Calculated properties

| crystal | symmetry | functional | result |
|---|---|---|---|
| C12H21NO3S | P21 | DFT (r2SCAN) | r2SCAN band gap before spin-orbit correction 5.10 eV |
| ScNi2RuB | P4/mmm | DFT (r2SCAN) | mean Bader effective charge QB of Sc 1.62 e; mean Bader effective charge QB of Ni -0.29 e; mean Bader effective charge QB of Ru -0.66 e; mean Bader effective charge QB of B -0.37 e |
| Y3Zn2Al | P-3m1 | DFT (r2SCAN) | Im ε_inter at ħω = 0.5 eV 17; Im ε_inter at ħω = 0.75 eV 8.3; Im ε_inter at ħω = 1 eV 9.4; Im ε_inter at ħω = 1.25 eV 23; Im ε_inter at ħω = 1.5 eV 26; Im ε_inter at ħω = 2 eV 22 |
| KTbO2 | R-3m | DFT (r2SCAN) | mean Bader effective charge QB of K 0.81 e; mean Bader effective charge QB of Tb 2.11 e; mean Bader effective charge QB of O -1.46 e |